DFT results

AlInCr₄C₂(112̄0) in P6̄m2, thickness t = 4.3 Å by r2SCAN → net magnetization 0.7 μB/atom
Mo₂FeKO₈(101̄0) in P3̄m1, thickness t = 4.9 Å by HSE12 → net magnetization 0.4 μB/atom